DFT results

formula & theory & remark & activation energy including any defect formation (along [-111]) [eV] & activation energy including any defect formation (along [1-45]) [eV] & activation energy in the easiest direction minus the bulk's [eV] & activation energy in the easiest direction minus the bulk's, plus the segregation energy [eV] \\
\hline
Si diffusion along the Σ7 (321)[-111] symmetric tilt grain boundary in bcc W & r²SCAN & this method missed its lab check & 0.82 & 4.74 & -4.44 & -5.74 \\